Simulation summary

Calculations on Mg4ZnGe4Te9 (space group R3m) with r2SCANh yield a calculated smallest direct band-gap energy Eg,dir of 2.30 eV, a calculated band gap including spin-orbit coupling of 1.87 eV, a ρ of 4.81 g cm⁻³ and a signed distance to the hull of all other phases (positive above) of 87 meV/atom.
With HSE06, we obtain for Li2LaGaSe4 (space group No. 121) a calculated smallest direct band-gap energy Eg,dir of 2.46 eV, a ρ of 4.89 g cm⁻³ and a signed distance to the hull of all other phases (positive above) of 35 meV/atom.